When the reaction Ni(iPr-dad)2(g) + SiH4(g) → NiSi(s) + 10/3 CH3CHCH2(g) + 2 CH3CN(g) + 2 HCN(g) + 4 H2(g) (iPr-dad: 1,4-diisopropyl-1,4-diazabutadiene) is calculated with ωB97M(2) with measured sublimation enthalpies and rev-vdW-DF2's formation energy of the solid (remark: the same calculation in ωB97M-V missed its lab check), the reaction enthalpy at 298 K is 3.96 eV.
We ran CCSD(T)//ωB97X-D3(BJ) on the gas-phase dissociative ionization e⁻ + AlH2(iBu) → AlH2 + iBu⁺ (rearranged) + 2 e⁻ (remark: not checked against measurements) and found that its thermochemical threshold energy at 0 K is 9.92 eV.
When an O atom (bonded to 2 Ga and 1 Zn; 3.13 Å from the defect) at an O vacancy holding one H (charge +1; as H on metal; the missing O was bonded to 1 In and 2 Ga; nearest metals Ga at 1.7 Å, Ga at 1.9 Å, In at 2.2 Å, Ga at 3.4 Å and In at 3.4 Å) in amorphous indium gallium zinc oxide with an atomic ratio of In:Ga:Zn = 1:4:1 is calculated with LAK on r2SCAN geometries (remark: such values missed their lab check; a learned potential made the glass; the sign means little, as η is near 1), the quadrupole coupling C_Q of ¹⁷O is -3.62 MHz.
When an O atom (bonded to 2 In and 1 Zn; 3.21 Å from the defect) at interstitial H (charge -1; as H on metal; nearest metals Ga at 1.6 Å, Zn at 3.1 Å, Zn at 3.2 Å, Ga at 3.2 Å and Zn at 3.3 Å) in low-density non-crystalline InGaZnO4 (mass density 5.24 g/cm³) is calculated with r2SCAN meta-GGA (remark: such values missed their lab check; a learned potential made the glass; usually not the lowest form at this charge), the quadrupole coupling C_Q of ¹⁷O is 5.07 MHz and the field-gradient asymmetry η is 0.47.
When gaseous TeHI (name: hydridoiodotellurium) is calculated with B2GP-PLYP-D3(BJ)//ωB97X-D3(BJ) (remark: not checked against measurements; probably a little low, as the bonds to iodine come out too short), the vertical electron affinity is 0.84 eV and the anion vertical detachment energy is 2.47 eV.
When Hf(OMe)4 adsorbed on bare Mo(110) (coverage 0.89 per nm², intact) is calculated with vdW-DF2 (remark: the same calculation in r2SCAN+rVV10 missed its lab check; counts from the monomer, though the vapour can be largely dimers), the adsorption energy (negative if bound) is -2.03 eV.
When the reaction PHBr2(g) + e⁻ → PHBr(g) + Br⁻(g) is calculated with B2GP-PLYP-D3(BJ)//ωB97X-D3(BJ) (remark: not checked against measurements), the thermochemical threshold energy at 0 K is -0.62 eV.
When the bond-breaking step that turns adsorbed TiF2 into adsorbed TiF plus fluorine adatom on Si/Ti-terminated Ti5Si3(0001) is calculated with harmonic transition-state theory on optB88-vdW//rev-vdW-DF2 (remark: the same calculation in rev-vdW-DF2 missed its lab check on barriers; the program warned about an electronic state; its magnetic state may differ from rev-vdW-DF2's), the log10 of the forward rate constant in s⁻¹ (200 °C) is 5.5, the log10 of the forward rate constant in s⁻¹ (300 °C) is 6.8, the log10 of the forward rate constant in s⁻¹ (400 °C) is 7.7 and the log10 of the backward rate constant in s⁻¹ (300 °C, per site at unit coverages) is 4.4.
We ran DFT (PBEsol) on the band of the antisymmetric deformation of CH3 bonded to N (mixed with the antisymmetric deformation of CH3 bonded to C; 6 modes per cell) at the reacting site after the step N-H* + Hf(NEtMe)4 → N-Hf(NEtMe)3* + HNEtMe on (101) facet of SiO2 (α-cristobalite) terminated by NH2 at an areal density of 4.9 nm⁻² (A_cell = 1.6 nm²) (remark: not checked against measurements; one of several forms of this termination; the product may have lower forms; rough, from few k-points) and found that its infrared intensity (per cell, summed over both in-plane directions) is 35 km/mol.
We ran r2SCAN+rVV10 on a single Rh adatom on TiN(111), with a full layer of O in the places of the next N (unreacted with the surface) (remark: this method missed its lab check; an idealized termination) and found that its binding energy against the free atom (positive if bound) is 2.33 eV.
We ran r2SCAN-D4//PBE0-D3(BJ) on the gas-phase reaction Ru(allyl)2(cod) → Ru(allyl)(cod) + allyl (cod: 1,5-cyclooctadiene) (remark: not checked against measurements) and found that its bond dissociation enthalpy at 298 K is 221.3 kJ/mol.
We ran r2SCAN+rVV10 with HSE06 band edges on P on Te's site in 2H-MoTe2 [P63/mmc] (in the growth that favours it most, with chemical potentials relative to the elements of -0.53 eV for P and 0 eV for Te) (remark: not checked against measurements) and found that its formation energy with Fermi level at valence band top (charge 0) is 1.36 eV, its formation energy with Fermi level at valence band top (charge -1) is 1.64 eV and its formation energy with Fermi level in mid gap is 1.04 eV.
We ran r2SCAN+rVV10//rev-vdW-DF2 on the surface reaction CH3NHC_ads → CH3NC_ads + H_ads on single-crystal Rh(111) (remark: the same calculation in rev-vdW-DF2 missed its lab check; the slab's lower magnetic state isn't used) and found that its activation barrier from the adsorbed reactant is 1.32 eV.
When the gas-phase dissociative ionization e⁻ + Ga(O2CH) → Ga + O2CH⁺ (rearranged) + 2 e⁻ is calculated with CCSD(T)//ωB97X-D3(BJ) (remark: not checked against measurements), the thermochemical threshold energy at 0 K is 12.31 eV.
When an In atom (neighbours O at 2.03, 2.12, 2.13, 2.23 and 2.29 Å; nearest metal Ga at 3.09 Å; 2.73 Å from the defect) at interstitial H (charge +1; as a hydroxyl; nearest metals Ga at 2.4 Å, In at 2.7 Å, In at 2.8 Å, Ga at 3.1 Å and Ga at 3.3 Å) in amorphous In-Ga oxide (In:Ga = 1:1) is calculated with r2SCAN meta-GGA (remark: not checked against measurements; a learned potential made the glass; without the cell's charged background, about 0.2 eV higher per unit of positive charge; with the core hole its sign may differ), the initial-state In 1s binding-energy shift (relative to its element's mean in the defect-free film) is 0.26 eV and the initial-state In 1s binding-energy shift (relative to the same atom without the defect) is 0.46 eV.
We ran binary-encounter-Bethe (BEB) theory on Hartree-Fock orbitals with an ωB97M-V threshold on gaseous AlPhCl (name: chloro(phenyl)aluminium) (remark: not checked against measurements) and found that its electron-impact ionization rate coefficient (Maxwellian electrons, kT = 2 eV) is 8.6e-16 m³/s, its electron-impact ionization rate coefficient (Maxwellian electrons, kT = 3 eV) is 5.4e-15 m³/s, its electron-impact ionization rate coefficient (Maxwellian electrons, kT = 5 eV) is 3e-14 m³/s and its electron-impact ionization rate coefficient (Maxwellian electrons, kT = 10 eV) is 1.4e-13 m³/s.
We ran r2SCAN+rVV10 with PBEsol's Born charges and ε∞ on an anatase-based superlattice with TiO2 and SiO2 layers parallel to the (001) plane (1 and 1 cation planes in turn, stress-free, space group I-4m2, the ideal anatase cell's axes a ≤ b, single domain at 0 K and fixed strain) (remark: this method missed its lab check) and found that its mean static permittivity is 14.5, its static permittivity normal to the layers is 11.8, its static permittivity along a is 15.9, its static permittivity along b is 15.9 and its static permittivity along c is 11.8.
We ran r2SCAN-D4//ωB97X-D3(BJ) on gaseous GaMe2Br (name: bromodimethylgallium) (remark: this method's mean absolute error is over its lab check's limit) and found that its vertical ionization energy is 9.34 eV.
When the gas-phase silylation CoCp(CO)2 + SiH4 → Co(SiH3)(CO)2 + CpH is calculated with ωB97X-D3(BJ), the H-C distance (new bond in the second product) is 1.11 Å and the H-C Mayer bond order (new bond in the second product) is 0.92.
We ran HSE06 on r2SCAN geometries on an H atom (nearest O at 0.991 and 1.82 Å; its O has Ga at 1.87 Å (which has 4 O), Ga at 1.96 Å (5 O)) at an O vacancy holding two H (charge +1; as one H on metal and a hydroxyl; the missing O was bonded to 3 Ga; nearest metals Ga at 2.0 Å, Ga at 2.2 Å, Ga at 2.6 Å, Ga at 2.7 Å and Ga at 2.9 Å) in non-crystalline Ga2O3 (remark: not checked against measurements; a learned potential made the glass; this form is never the stable one in HSE06) and found that its isotropic ¹H hyperfine coupling is 21.2 MHz, its principal ¹H hyperfine value (smallest in size) is 18.3 MHz, its principal ¹H hyperfine value (middle in size) is 19.3 MHz and its principal ¹H hyperfine value (largest in size) is 26.0 MHz.
When the [Bi(NH3)2(OH)(H2O)3]²⁺ complex in water (roughly octahedral, singlet) is calculated with B3LYP-D4/C-PCM with 12 explicit outer waters, the mean bond length from Bi to ammonia is 2.396 Å, the mean bond length from Bi to hydroxide is 2.193 Å, the mean bond length from Bi to water is 2.655 Å, the number of hydrogen bonds donated to the outer waters is 9 and the number of hydrogen bonds accepted from the outer waters is 5.
We ran ωB97M-V//ωB97X-D3(BJ) on the unimolecular decomposition P(O)H2⁻ → H + P(O)H⁻ in vacuum (remark: not checked against measurements) and found that its dissociation energy at 0 K is 2.87 eV.
We ran PBEsol ΔSCF on HSE06 geometries on an O atom (bonded to 3 Al at 1.78 to 1.81 Å; 1.7 Å into the amorphous Al2O3 from the interface at the C face (000-1) of 4H-SiC) in a stack of Al2O3 layer on the 4H-SiC(0001) surface (remark: atoms' shifts narrowly missed their lab check; one small model of the interface) and found that its core-level O 1s binding-energy shift (relative to the mean line inside the amorphous Al2O3) is 0.20 eV, its initial-state part of the O 1s shift (relative to the mean line inside the amorphous Al2O3) is 0.43 eV and its final-state (screening) part of the O 1s shift (relative to the mean line inside the amorphous Al2O3) is -0.23 eV.
When the gas-phase DI channel e⁻ + WOF4 → 2e⁻ + WF4⁺ + O is calculated with ωB97M-V//ωB97X-D3(BJ) (remark: not checked against measurements), the thermochemical threshold energy at 0 K is 15.94 eV.